CuTi₅Nb₁₈O₃₆ (P1); r2SCAN+U; bulk modulus K: 153 GPa
pseudowollastonite-type SrGeO₃, Cu interstitial; the study of a defect (r2SCAN, against HSE06's band edges); ΔEf of the defect at midgap under optimal growth conditions for its formation: 0.94 eV; mid-gap formation enthalpy ΔHf of the Cu interstitial (Δμ_Cu = 0 relative to the element): 0.94 eV
LiMgPdGa (F-43m), (111) surface; r2SCAN+rVV10; E_surf: 1.1 J/m^2
AgTaWO₆ (R3); r2SCAN with spin-orbit coupling; Eg (r2SCAN+SOC): 1.86 eV
PrRh2Zn4 (P42/mnm), neutral Zn vacancy; r2SCAN meta-GGA (remark: 4f moments left out); net moment change per monovacancy (ΔM_vac): 0.00 Bohr magnetons
scheelite SrWO₄; r2SCAN+U; shear modulus of elasticity: 36 GPa; tensile modulus: 92 GPa
K₈SrPb₃Cl₁₆ (C2/m); r2SCAN+rVV10; volume per atom: 31 Å³/atom
Pd₁₃Al₂ (C2/m), (201) slab; DFT (PBEsol); E_surf: 1.6 J/m^2